Calculated properties

## ZrS2Br2 (C2/m)
rev-vdW-DF2 results
directional harmonic mean hole mass ⟨1/mh*⟩⁻¹: 2.235 m_0

## Cs₂LiNF₆ (No. 225)
WC results
remark: doubtful
directional harmonic mean hole mass ⟨1/mh*⟩⁻¹: 5.334 m_0

## CdMgTiSe₄ (No. 82)
PBEsol results
directional harmonic mean hole mass ⟨1/mh*⟩⁻¹: 0.960 m_0

## AuTePSe (No. 160)
HSE06 results
remark: doubtful: the gap is so narrow that the bands may be inverted
directional harmonic mean hole mass ⟨1/mh*⟩⁻¹: 0.357 m_0

## PtSSe (No. 186)
rev-vdW-DF2 results
remark: doubtful: the gap is so narrow that the bands may be inverted
directional harmonic mean hole mass ⟨1/mh*⟩⁻¹: 0.805 m_0

## SrLa₂HfO₆ (No. 148)
LAK results
directional harmonic mean hole mass ⟨1/mh*⟩⁻¹: 1.774 m_0

## Ga2Al3As4Sb (Imm2)
r²SCAN results
directional harmonic mean hole mass ⟨1/mh*⟩⁻¹: 0.206 m_0
GH: 42.18 GPa
Hill-averaged Young's modulus: 105.4 GPa
Poisson's ratio (Hill): 0.249
Vickers hardness (empirical model): 6.369 GPa

## CH₇P₇O₄ (No. 7), at 4.5 GPa
HSE06+D3(BJ) results
remark: doubtful
directional harmonic mean hole mass ⟨1/mh*⟩⁻¹: 1.211 m_0

## Mg₂TiGeO₆ (No. 12)
r²SCAN results
directional harmonic mean hole mass ⟨1/mh*⟩⁻¹: 1.012 m_0

## NaLiZnS2 (P3m1), +1.5% biaxial strain in the (0001) plane, other dimensions held
WC results
directional harmonic mean hole mass ⟨1/mh*⟩⁻¹: 0.679 m_0

## Li2CN2 (I4/mmm), -0.5% biaxial strain in the (001) plane
LDA results
directional harmonic mean hole mass ⟨1/mh*⟩⁻¹: 1.033 m_0
E_strained − E_unstrained: 0.301 meV atom⁻¹
average in-plane stress (tensile positive): -0.381 GPa

## Cu₂HgAl₂S₅ (No. 9)
PBEsol results
remark: doubtful: the gap is so narrow that the bands may be inverted
directional harmonic mean hole mass ⟨1/mh*⟩⁻¹: 0.326 m_0

## KLiCdSe₂ (No. 12)
PBEsol results
directional harmonic mean hole mass ⟨1/mh*⟩⁻¹: 0.555 m_0

## Cd₃Be₂STe₄ (No. 8), +4.5% shear strain between [010] and [100]
PBEsol results
directional harmonic mean hole mass ⟨1/mh*⟩⁻¹: 0.268 m_0
E_strained − E_unstrained: 2.741 meV atom⁻¹
shear stress component: 0.729 GPa

## LaYO₂Te (No. 107)
BLYP results
directional harmonic mean hole mass ⟨1/mh*⟩⁻¹: 0.515 m_0

## Ba₂MgHgO₄ (No. 10)
r²SCAN results
remark: doubtful
directional harmonic mean hole mass ⟨1/mh*⟩⁻¹: 1.403 m_0

## SrIn₂SnO₆ (No. 148)
LDA results
remark: doubtful
directional harmonic mean hole mass ⟨1/mh*⟩⁻¹: 2.219 m_0

## brownmillerite Sr₂In₂O₅, -1.5% uniaxial strain along [010]
PBEsol results
remark: doubtful
directional harmonic mean hole mass ⟨1/mh*⟩⁻¹: 0.714 m_0

## ordered Si₀.₅Ge₀.₅ (No. 187), +1.5% biaxial strain in the (10-10) plane, other dimensions held
PBEsol results
remark: doubtful: the gap is so narrow that the bands may be inverted
directional harmonic mean hole mass ⟨1/mh*⟩⁻¹: 0.152 m_0

## ruthenium tetraphosphide (No. 20)
r²SCAN results
directional harmonic mean hole mass ⟨1/mh*⟩⁻¹: 0.383 m_0

## C₆H₁₄N₄O₄Te₂ (No. 2)
rVV10 results
directional harmonic mean hole mass ⟨1/mh*⟩⁻¹: 1.377 m_0

## VS₂H (No. 160), +2% uniaxial strain along [1-100]
r²SCAN results
directional harmonic mean hole mass ⟨1/mh*⟩⁻¹: 1.475 m_0

## Al₆Se₅S (No. 156)
PBEsol+D3 results
directional harmonic mean hole mass ⟨1/mh*⟩⁻¹: 0.597 m_0

## C₁₂H₁₆CdN₂O₈ (No. 12), at 6 GPa
r²SCAN+D3(BJ)-ATM results
directional harmonic mean hole mass ⟨1/mh*⟩⁻¹: 2.389 m_0